{"formula": "layered hexagonal phase of Al0.67Sc0.33N with a boron cation fraction of 8.33%, constrained to stay flat", "case": "-3% biaxial strain relative to the wurtzite phase's (0001) plane, one Al28Sc16B4N48 SQS cell", "xc": "r2SCAN meta-GGA", "remark": "not checked against measurements", "relative energy (wurtzite film = 0) [meV per formula unit]": 316.1}
{"formula": "layered hexagonal (held flat) Al0.75Sc0.25N with B on 8.33% of the cation sites", "case": "clamped to the wurtzite phase's (0001) plane at -1% biaxial strain, one quasi-random Al32Sc12B4N48 cell", "xc": "DFT-LDA", "remark": "not checked against measurements", "relative energy (wurtzite film = 0) [meV per formula unit]": 212.6}
{"formula": "layered hexagonal phase of GaN with a gadolinium cation fraction of 16.7%, constrained to stay flat", "case": "+2% biaxial strain relative to the wurtzite phase's (0001) plane, one Ga40Gd8N48 SQS cell", "xc": "DFT (PBEsol)", "remark": "not checked against measurements", "relative energy (wurtzite film = 0) [meV per formula unit]": 350.7}
{"formula": "layered hexagonal (held flat) AlN with Zn on 8.33% of the cation sites and Si on 8.33% of the cation sites", "case": "clamped to the wurtzite phase's (0001) plane at +3% biaxial strain, one quasi-random Al40Zn4Si4N48 cell", "xc": "r2SCAN meta-GGA", "remark": "not checked against measurements", "relative energy (wurtzite film = 0) [meV per formula unit]": 257.2}